First-principles data

HSE06+D3, on the crystal relaxed again in that run on Bi2Ge3O9 (P63/m) finished: effective isotropic shear modulus μ = 36.4 GPa, effective isotropic Young modulus Y = 88.9 GPa, isotropic transverse contraction ratio = 0.220, C11 = 115 GPa, C12 = 17.5 GPa, C13 = 33.1 GPa
revTPSS run on K2Ca(CO3)2 (R-3m) finished: effective isotropic shear modulus μ = 22.6 GPa, effective isotropic Young modulus Y = 57.2 GPa, isotropic transverse contraction ratio = 0.269, C11 = 110 GPa, C12 = 29.9 GPa, C13 = 22.2 GPa